diamond cubic Si (#227), Ge interstitial defect (Ge_i), charge +1, spin 1/2, about C3v symmetry, nucleus: Si with 4 Si at 2.35 to 2.41 Å, 2.97 Å from the atom with the most spin, mean of 3 alike
functional: PBEsol on HSE06 geometries
remark: this charge is never the stable one; probably depends on the cell's size; the isotropic part lacks core polarization
isotropic ²⁹Si hyperfine parameter A_iso: -9.48 MHz
anisotropic ²⁹Si hyperfine constant b (A∥ = a + 2b): -0.88 MHz

β-Si3N4 (P63/m), Zn on Si's site, charge 0, spin 1, about Cs symmetry, nucleus: Si with 4 N at 1.72 to 1.75 Å, 1.75 Å from the atom with the most spin, mean of 2 alike
functional: PBEsol on HSE06 geometries
remark: the isotropic part lacks core polarization
isotropic ²⁹Si hyperfine parameter A_iso: 10.5 MHz
anisotropic ²⁹Si hyperfine constant b (A∥ = a + 2b): 0.15 MHz

4H-SiC (#186), C-Al pair (C_i–Al_Si), 4H polytype, charge 0, spin 1/2, on the quasi-cubic site of Si, about Cs symmetry, nucleus: Si with 4 C at 1.80 to 1.86 Å, 1.8 Å from the atom with the most spin, mean of 2 alike
functional: r2SCAN on HSE06 geometries
remark: the isotropic part lacks core polarization
isotropic ²⁹Si hyperfine parameter A_iso: -92.5 MHz
anisotropic ²⁹Si hyperfine constant b (A∥ = a + 2b): -11.6 MHz